Calculated properties

With GGA-PBE, we obtain for the (10-10) surface of NiZnSn2 [P-3m1] (14.7 Å film) a vacuum work function of 4.30 eV.